Simulation summary

Formula; System; Functional; Remark; Result
amorphous InGaZnO4; "O atom (bonded to 1 In, 1 Ga and 2 Zn; 3.94 Å from the defect) at an O vacancy (charge 0; the missing O was bonded to 1 In, 1 Ga and 1 Zn; nearest metals In at 1.6 Å, Ga at 1.6 Å, Zn at 2.7 Å, Zn at 3.1 Å and Ga at 3.4 Å)"; r²SCAN; "such values missed their lab check; a learned potential made the glass; the sign means little, as η is near 1"; "¹⁷O quadrupole coupling C_Q (eQV_zz/h) 3.45 MHz; η (EFG) 0.95"
amorphous mixed oxide of indium, gallium and zinc in the atomic proportions 4:1:1; "O atom (bonded to 2 In and 2 Zn; 3.39 Å from the defect) at interstitial H (charge -1; as H on metal; nearest metals Zn at 1.7 Å, In at 2.1 Å, Ga at 2.2 Å, In at 3.2 Å and In at 3.7 Å)"; r²SCAN; "such values missed their lab check; a learned potential made the glass; usually not the lowest form at this charge; includes a lasting rearrangement of the glass"; "¹⁷O quadrupole coupling C_Q (eQV_zz/h) -1.24 MHz; η (EFG) 0.30"
a-InGaO (In:Ga = 1:1); "O atom (bonded to 3 In and 1 Ga; 3.93 Å from the defect) at an O vacancy holding one H (charge -1; as H on metal; the missing O was bonded to 1 In and 2 Ga; nearest metals Ga at 1.9 Å, Ga at 2.0 Å, In at 2.2 Å, In at 3.1 Å and Ga at 3.2 Å)"; r²SCAN; "such values missed their lab check; a learned potential made the glass; it may ionize in a larger cell; metals trap two of the electrons, and in HSE06 such forms are almost never as stable as charge +1"; "¹⁷O quadrupole coupling C_Q (eQV_zz/h) -2.59 MHz; η (EFG) 0.21"
amorphous mixed oxide of indium, gallium and zinc in the atomic proportions 1:2:1; "O atom (neighbours Ga at 1.89 Å (which has 4 O), In at 2.22 Å (5 O), In at 2.23 Å (5 O), In at 2.44 Å (6 O); 1.75 Å from the defect) at an O vacancy (charge +2; the missing O was bonded to 2 In and 1 Ga; nearest metals Ga at 2.0 Å, In at 2.0 Å, In at 2.9 Å, In at 3.4 Å and Ga at 3.5 Å)"; HSE06 on r2SCAN geometries; "such values missed their lab check; a learned potential made the glass; includes a lasting rearrangement of the glass"; "¹⁷O quadrupole coupling C_Q (eQV_zz/h) 3.08 MHz; η (EFG) 0.56"
amorphous In-Ga-Zn oxide (In:Ga:Zn = 1:1:2); "O atom (bonded to 2 In and 1 Zn; 3.49 Å from the defect) at an O vacancy holding one H (charge -1; as H on metal; the missing O was bonded to 1 In, 1 Ga and 2 Zn; nearest metals In at 1.7 Å, In at 2.1 Å, Zn at 2.2 Å, Ga at 2.7 Å and Zn at 3.2 Å)"; LAK on r2SCAN geometries; "such values missed their lab check; a learned potential made the glass; metals trap two of the electrons, and in HSE06 such forms are almost never as stable as charge +1; includes a lasting rearrangement of the glass"; ¹⁷O quadrupole coupling C_Q (eQV_zz/h) 2.65 MHz
amorphous In2O3; "O atom (bonded to 4 In; 3.00 Å from the defect) at interstitial H (charge +1; as a hydroxyl; nearest metals In at 2.7 Å, In at 2.7 Å, In at 2.8 Å, In at 3.1 Å and In at 3.3 Å)"; HSE06 on r2SCAN geometries; "such values missed their lab check; a learned potential made the glass; includes a lasting rearrangement of the glass"; ¹⁷O quadrupole coupling C_Q (eQV_zz/h) -3.32 MHz
amorphous mixed oxide of indium, gallium and zinc in the atomic proportions 4:2:3; "O atom (bonded to 2 In and 2 Zn; 2.77 Å from the defect) at interstitial H (charge -1; as H on metal; nearest metals In at 1.8 Å, Zn at 2.3 Å, In at 2.8 Å, Zn at 3.0 Å and Zn at 3.1 Å)"; r²SCAN; "such values missed their lab check; a learned potential made the glass; usually not the lowest form at this charge; the sign means little, as η is near 1"; "¹⁷O quadrupole coupling C_Q (eQV_zz/h) 1.72 MHz; η (EFG) 0.98"
amorphous In-Ga-Zn oxide (In:Ga:Zn = 3:1:2); "O atom (bonded to 2 In and 2 Zn; 3.00 Å from the defect) at interstitial H (charge -1; as H on metal; nearest metals In at 1.7 Å, Zn at 2.4 Å, Zn at 2.4 Å, Zn at 2.5 Å and In at 2.8 Å)"; r²SCAN; "such values missed their lab check; a learned potential made the glass; usually not the lowest form at this charge"; "¹⁷O quadrupole coupling C_Q (eQV_zz/h) -1.91 MHz; η (EFG) 0.66"
amorphous mixed oxide of indium, gallium and zinc in the atomic proportions 5:1:3; "O atom (bonded to 4 In; 3.60 Å from the defect) at an O vacancy (charge +2; the missing O was bonded to 3 In; nearest metals In at 2.3 Å, In at 2.6 Å, In at 2.6 Å, Zn at 2.9 Å and In at 2.9 Å)"; r²SCAN; "such values missed their lab check; a learned potential made the glass"; "¹⁷O quadrupole coupling C_Q (eQV_zz/h) 3.57 MHz; η (EFG) 0.68"
amorphous In-Ga-Zn oxide (In:Ga:Zn = 3:2:1); O atom (bonded to 1 In, 1 Ga and 1 Zn at 1.85 to 2.16 Å) (the lower in coupling of 2 such), defect-free, quenched sample 1; LAK on r2SCAN geometries; "such values missed their lab check; a learned potential made the glass"; ¹⁷O quadrupole coupling C_Q (eQV_zz/h) 5.31 MHz
amorphous Ga2O3; "O atom (bonded to 3 Ga; 3.03 Å from the defect) at an O vacancy (charge 0; the missing O was bonded to 3 Ga; nearest metals Ga at 1.6 Å, Ga at 1.6 Å, Ga at 1.9 Å, Ga at 3.4 Å and Ga at 3.5 Å)"; HSE06 on r2SCAN geometries; "such values missed their lab check; a learned potential made the glass"; ¹⁷O quadrupole coupling C_Q (eQV_zz/h) 5.22 MHz